DFT results

Bi3RuTi2O9 in C2/m | BEEF-vdW | density of states within about 0.4 eV of the Fermi level 0.360 states/eV per atom